Relaxed structures from a DFT study of Ga on Hf's site next to Ga on Hf's site in HfZrO4 (Pc); polar orthorhombic phase, Hf and Zr in alternate (001) planes

They can include metastable forms, forms that only their symmetry keeps from distorting, and reference structures, such as a clean host or a free molecule. Many lattices were held, and may come from another functional. Learned potentials proposed many of the starting structures, and made any amorphous part.

A supercell with the defect (2 Ga, 22 Hf, 96 O and 24 Zr atoms, charge -2), relaxed in r2SCAN:
144
Lattice="-5.2731 -10.1022 5.0861 -5.25 5.0511 -10.1482 5.2808 -5.0511 -10.1641" pbc="T T T"
Zr -0.098 -1.134 -17.844
O -1.392 -4.87 -16.489
O -1.369 0.199 -16.545
O -0.708 -2.198 -15.994
Hf -2.414 -1.167 -15.271
Hf -2.452 -6.215 -15.228
Hf 0.2 -3.863 -15.249
Ga -4.986 -8.809 -15.098
O -3.815 -5.233 -13.951
O -1.186 -4.837 -13.965
O -3.806 -0.19 -13.996
O -1.176 0.188 -13.998
O 0.715 -2.826 -13.505
O -4.534 -7.924 -13.394
O -1.933 -7.228 -13.447
O -4.567 -2.877 -13.426
O -1.931 -2.156 -13.447
Zr -2.75 -8.924 -12.675
Zr -5.401 -6.251 -12.67
Zr -0.166 -6.231 -12.701
Zr -2.782 -3.848 -12.689
Zr -0.129 -1.179 -12.715
Zr -2.791 1.194 -12.712
Zr 2.464 -3.918 -12.645
O 0.954 -5.013 -11.582
O 3.503 -5.215 -11.505
O -4.03 -10.296 -11.387
O -1.394 -9.927 -11.385
O -4.082 -5.229 -11.386
O -1.529 -4.88 -11.389
O -4.029 -0.181 -11.422
O -1.405 0.206 -11.425
O -3.358 -7.901 -10.878
O -0.742 -7.251 -10.877
O -3.376 -2.832 -10.878
O 1.886 -2.829 -10.866
O -5.992 -2.208 -10.865
O -0.741 -2.197 -10.926
O -3.349 2.228 -10.903
O -5.975 -7.238 -10.84
Hf -5.071 -8.926 -10.158
Hf 0.14 -3.871 -10.167
Hf -2.443 -1.167 -10.177
Hf -2.435 -11.295 -10.124
Hf 0.205 -8.896 -10.135
Ga 2.907 -6.345 -10.072
Hf -2.478 -6.233 -10.141
Hf -5.105 -3.881 -10.136
Hf -5.075 1.155 -10.145
O 1.491 -5.288 -9.038
O 4.176 -4.808 -9.004
O -3.806 -10.26 -8.881
O -1.167 -9.923 -8.862
O -3.822 -5.232 -8.864
O -6.453 -4.87 -8.858
O -1.19 -4.879 -8.882
O -3.801 -0.201 -8.89
O -6.441 0.178 -8.874
O -1.174 0.17 -8.899
O 3.357 -7.196 -8.35
O -1.904 -2.196 -8.391
O -4.532 2.176 -8.369
O -1.928 -12.278 -8.333
O -4.549 -7.92 -8.343
O 0.708 -7.943 -8.323
O -7.184 -7.229 -8.334
O -1.919 -7.234 -8.347
O -4.554 -2.879 -8.342
O 0.725 -2.914 -8.347
O -7.194 -2.188 -8.33
Zr 2.531 -3.931 -7.742
Zr -0.148 -11.335 -7.577
Zr -2.76 -8.924 -7.595
Zr 2.506 -8.894 -7.615
Zr -5.418 -6.239 -7.593
Zr -0.12 -6.232 -7.645
Zr -2.772 -3.861 -7.604
Zr -5.411 -1.196 -7.599
Zr -0.125 -1.209 -7.628
Zr -2.768 1.184 -7.618
Zr -8.1 -3.86 -7.55
O 1.255 -5.24 -6.395
O -4.039 -0.177 -6.352
O -4.045 -10.282 -6.33
O 1.218 -10.274 -6.323
O -1.403 -9.958 -6.306
O -4.043 -5.232 -6.307
O -6.714 -4.879 -6.303
O -1.395 -4.866 -6.332
O -1.393 0.179 -6.339
O -9.46 -5.12 -6.238
O -0.733 -12.425 -5.798
O -3.344 -7.899 -5.787
O 1.914 -7.902 -5.79
O -0.719 -7.256 -5.816
O -5.98 -7.246 -5.781
O 1.93 -2.869 -5.811
O -8.632 -2.81 -5.784
O -3.361 -2.836 -5.82
O -5.984 -2.203 -5.784
O -0.719 -2.214 -5.846
O -3.34 2.197 -5.818
Hf -2.427 -11.327 -5.064
Hf -5.082 -8.927 -5.077
Hf 0.175 -8.926 -5.077
Hf -2.441 -6.21 -5.064
Hf 0.204 -3.864 -5.093
Hf -2.443 -1.168 -5.08
Hf -7.74 -6.219 -5.042
Hf -5.077 -3.87 -5.047
O -3.829 -0.197 -3.851
O -3.821 -10.306 -3.808
O -1.185 -9.92 -3.796
O -3.797 -5.222 -3.778
O -6.427 -4.872 -3.784
O -1.17 -4.884 -3.814
O -1.19 0.198 -3.796
O -9.022 -5.254 -3.738
O -1.916 -2.225 -3.365
O -4.559 -7.935 -3.272
O -7.168 -7.239 -3.275
O -1.93 -7.24 -3.282
O -4.562 -2.875 -3.269
O 0.692 -2.868 -3.284
O -1.937 -12.265 -3.246
Zr -2.781 -8.931 -2.538
Zr -5.395 -6.237 -2.509
Zr -0.16 -6.236 -2.54
Zr -2.77 -3.806 -2.478
Zr -0.218 -1.17 -2.436
O -4.049 -10.302 -1.239
O -1.442 -9.917 -1.234
O -4.052 -5.209 -1.219
O -1.428 -4.903 -1.248
O -3.375 -7.894 -0.743
O -5.993 -7.266 -0.715
O -3.375 -2.772 -0.703
O -0.734 -2.297 -0.729
Hf -2.478 -11.292 0.016
Hf -5.094 -8.948 0.013
Hf -2.476 -6.238 0.021
O -3.836 -10.294 1.309
O -3.812 -5.224 1.291
O -4.559 -7.905 1.76
